Computed values

Within r2SCAN, Sc5Mg2Hf2Ga4B16 in R-3m is found to have a calculated energy band gap of 0.00 eV.
The (001) facet of monoclinic CdGe3O7 in C2, monoclinic was studied in r2SCAN (remark: may be polar), where its surface energy equals 2.05 J m-2.
Within a thermal average over PBEsol's bands (fitted to HSE06's), orthorhombic Cd3(BO3)2 in Pnnm, orthorhombic (carriers: electrons) is found to have a conduction-band conductivity mass m*σ based on HSE06 band energies of 0.391 m_0.
Within r2SCAN+rVV10, trigonal Ni12GaTe20Br3 in P-3m1, trigonal is found to have a V/N of 24.0 Å³ per atom.
Within r2SCAN+rVV10, monoclinic Cs2Ba4Ag2Au21 in C2/m, monoclinic is found to have a signed distance to the hull of all other phases (positive above) of 41 meV per atom and a density of states at the Fermi level of 0.44 per eV per atom.
Substitutional N on the O site in monoclinic Ca2RhNbO6 in P2_1/c, monoclinic was studied in the study of a defect (r2SCAN, against HSE06's band edges), where its ΔEf of the defect at midgap under optimal growth conditions for its formation equals 3.37 eV.
rhombohedral BiAs in R3, rhombohedral was studied in r2SCAN+rVV10, where its ΔEf equals 0.04 eV atom⁻¹.
cubic MgSc2O4 in Fd-3m, cubic was studied in r2SCAN, where its density equals 3.55 g/cm³, its signed distance to the hull of all other phases (positive above) equals 47 meV per atom and its cohesive energy (E_coh) equals 6.57 eV atom⁻¹.
Within r2SCAN, orthorhombic Co3PtN in Cmcm, orthorhombic is found to have a net magnetic moment μ of 0.00 Bohr magnetons per atom.
Within r2SCAN, RhSF in P42/mmc is found to have a ΔEf of -1.07 eV atom⁻¹.
orthorhombic Tl2SrO4 in Pnma, orthorhombic was studied in r2SCAN, where its K0 equals 117 GPa.
CdTi4(AsO4)6 in P-1 was studied in r2SCAN, where its ΔEf equals -2.00 eV atom⁻¹.
Within r2SCAN+rVV10, CuAlSn2P4 in Pmn21 is found to have a G of 45 GPa and a modulus of elasticity of 114 GPa.
Within HSE06, trigonal Cr2WO6 in P-31m, trigonal is found to have a calculated energy band gap of 2.91 eV.
Be2GaGe2N5 in C2221 was studied in r2SCAN, where its net magnetic moment μ equals 0.00 Bohr magnetons per atom.
tetragonal HfSiSe in P4/nmm, tetragonal was studied in r2SCAN, where its ΔEf equals -1.10 eV atom⁻¹.